hydrogenated amorphous silicon nitride (SiN:H) with 20% H (modelled as Si44N62H26), reaction Si-N + H2S → Si-SH + H-N of one molecule with one Si-N bond, at one 1.75 Å bond picked as typical, with the attacked Si bonded to 4 N, and the leaving N to 3 Si at angles of 112° and 124° to the bond by transition-state theory on r2SCAN+rVV10 (remark: not checked against measurements; the glass is a bond-switching model; other bonds change too; the attacked bond doesn't fully break; no tunnelling or back reaction) -> log10 of the frequency factor in s⁻¹ at 900 °C, zero-point term included 13.0
amorphous hydrogenated silicon carbide (a-SiC:H) containing 42 at.% hydrogen (Si40C44H60 model), reaction Si-CH3 + H2O → Si-OH + CH4 of one molecule with one Si-CH3 bond, for a single Si–C bond of 1.88 Å chosen as representative, the attacked Si having 1 H and 3 C nearest neighbours and the leaving C having 3 H and 1 Si, at 109°, 111° and 115° to the bond by transition-state theory on r2SCAN+rVV10 (remark: not checked against measurements; the glass is a bond-switching model; no tunnelling or back reaction) -> log10 of the frequency factor in s⁻¹ at 25 °C, zero-point term included 14.0, intrinsic rate constant at 400 °C with the molecule in place at the bond (log10 of the value in s⁻¹) -4.2, common logarithm of the rate per bond in s⁻¹ at sorption equilibrium with 1 bar of gas at 400 °C -12.0, log10 of the frequency factor in s⁻¹ at 400 °C, zero-point term included 13.0, intrinsic rate constant at 900 °C with the molecule in place at the bond (log10 of the value in s⁻¹) 2.8, common logarithm of the rate per bond in s⁻¹ at sorption equilibrium with 1 bar of gas at 900 °C -4.5
Si40O70 model of amorphous SiOₓ with x = 1.75, reaction Si-Si + HF → Si-F + H-Si of one molecule with one Si-Si bond, at one 2.35 Å bond picked for a low product, with the attacked Si bonded to 3 O and 1 Si, and the leaving Si to 3 O and 1 Si at angles of 106°, 111° and 113° to the bond by transition-state theory on r2SCAN+rVV10 (remark: not checked against measurements; the glass is a bond-switching model; other bonds change too; no tunnelling or back reaction) -> log10 of the frequency factor in s⁻¹ at 900 °C, zero-point term included 12.4
FSG (SiOF) with 7 at.% F (modeled as Si36F8O68), reaction Si-O + H2 → Si-H + H-O of one molecule with one Si-O bond, site selected as typical, Si–O distance 1.62 Å, first shell of 4 O for the attacked Si and 2 Si for the leaving O, Si–O–Si = 128° by transition-state theory on r2SCAN+rVV10 (remark: not checked against measurements; the glass is a bond-switching model; a higher saddle may lie on the way; no tunnelling or back reaction) -> log10 of the frequency factor in s⁻¹ at 900 °C, zero-point term included 8.6
B-doped silica glass with B/Si = 4/15 (simulated as Si30B8O72), reaction B-O + H2O → B-OH + H-O of one molecule with one B-O bond, one reaction site chosen for a low transition state: 1.36 Å bond, attacked B 3-fold coordinated by O, leaving O linked to 1 B and 1 Si at 141° from the bond by transition-state theory on r2SCAN+rVV10 (remark: not checked against measurements; the glass is a bond-switching model; no tunnelling or back reaction) -> log10 of the frequency factor in s⁻¹ at 25 °C, zero-point term included 14.7, intrinsic rate constant at 400 °C with the molecule in place at the bond (log10 of the value in s⁻¹) 7.1, common logarithm of the rate per bond in s⁻¹ at sorption equilibrium with 1 bar of gas at 400 °C 2.6, log10 of the frequency factor in s⁻¹ at 400 °C, zero-point term included 13.6, intrinsic rate constant at 900 °C with the molecule in place at the bond (log10 of the value in s⁻¹) 9.6, common logarithm of the rate per bond in s⁻¹ at sorption equilibrium with 1 bar of gas at 900 °C 3.7
porous organosilicate glass (SiCOH) with a CH3:Si ratio of 2:3 (Si27C18O45H54 model), reaction Si-CH3 + H2O → Si-OH + CH4 of one molecule with one Si-CH3 bond, at one 1.83 Å Si–C linkage selected for a low-energy saddle point, target Si bonded to 3 O and 1 C, leaving C to 3 H and 1 Si, with Si–C–X angles of 110°, 110° and 112° by transition-state theory on r2SCAN+rVV10 (remark: not checked against measurements; the glass is a bond-switching model; no tunnelling or back reaction) -> log10 of the frequency factor in s⁻¹ at 900 °C, zero-point term included 11.0
methyl-terminated OSG (SiCOH) with Me/Si ≈ 0.33 (Si30C10O55H30 cell), reaction Si-CH3 + NH3 → Si-NH2 + CH4 of one molecule with one Si-CH3 bond, at one 1.83 Å Si–C linkage selected for a low-energy saddle point, target Si bonded to 3 O and 1 C, leaving C to 3 H and 1 Si, with Si–C–X angles of 110°, 111° and 112° by transition-state theory on r2SCAN+rVV10 (remark: not checked against measurements; the glass is a bond-switching model; no tunnelling or back reaction) -> log10 of the frequency factor in s⁻¹ at 900 °C, zero-point term included 14.1
organosilicate glass (SiCOH) with CH3/Si = 1 (Si22C22O33H66 model), reaction Si-CH3 + HCl → Si-Cl + CH4 of one molecule with one Si-CH3 bond, one representative site, d(Si–C) = 1.84 Å, attacked Si bound to 3 O + 1 C, leaving C to 3 H + 1 Si, ∠Si–C–X = 111°, 111°, 111° by transition-state theory on r2SCAN+rVV10 (remark: not checked against measurements; the glass is a bond-switching model; no tunnelling or back reaction) -> log10 of the frequency factor in s⁻¹ at 25 °C, zero-point term included 12.0, intrinsic rate constant at 400 °C with the molecule in place at the bond (log10 of the value in s⁻¹) -3.6, common logarithm of the rate per bond in s⁻¹ at sorption equilibrium with 1 bar of gas at 400 °C -6.9, log10 of the frequency factor in s⁻¹ at 400 °C, zero-point term included 12.0, intrinsic rate constant at 900 °C with the molecule in place at the bond (log10 of the value in s⁻¹) 3.1, common logarithm of the rate per bond in s⁻¹ at sorption equilibrium with 1 bar of gas at 900 °C -1.5